ZrTaIr2GeSb in P-4m2; r2SCAN; volume 19.5 Å³ per atom
Cu₁₂Al₁₃Ge₃O₃₂H in Pm; r2SCAN+U+rVV10; density 5.05 g/cm³; energy above competing phases 41 meV/atom
Nb₆SrO₁₆ in Cm; r2SCAN; density 4.99 g/cm³; energy above competing phases 14 meV/atom; cohesive energy 6.70 eV/atom
BaB₅C₂N₂H₃ in Cmc2₁; HSE06; theoretical band gap 2.27 eV
Mg₃Zn₁₆AlO₂₁H₂₀F₁₉ in P1; r2SCAN; density 4.38 g/cm³; energy above competing phases 19 meV/atom; cohesive energy 3.90 eV/atom
InPd₂Lu₂ in P4/mbm; r2SCAN; volume 20.8 Å³ per atom
TaNb11Si11B in P1; r2SCAN; volume 15.0 Å³ per atom
Au₇Ag₄Pd in P3̄m1; r2SCAN; density 15.44 g/cm³; energy above competing phases 40 meV/atom; cohesive energy 3.34 eV/atom; states at Fermi level 0.27 per eV per atom
CuLiSiS₃ in P2₁; r2SCAN+rVV10; magnetic moment 0.00 μB per atom
YHf2WRe5 in Cmcm, (001) surface; r2SCAN; surface energy 2.88 J/m²
In₂BaTe₂ in R3̄m; optB86b-vdW; formation energy -0.84 eV per atom
(100) TiBeN₂ surface in Pna2₁; r2SCAN; surface energy 1.73 J/m²
La3Ge5 in P-62m; r2SCAN; formation energy -0.83 eV per atom
Cu₂Te₃ in Pmma; r2SCAN; volume 25.1 Å³ per atom
Nb₇Ba₂O₁₀ in I4/mmm; r2SCAN; theoretical band gap 0.00 eV
eta-carbide-type Cr₃Ti₃O; r2SCAN; shear modulus 113 GPa; Young's modulus 288 GPa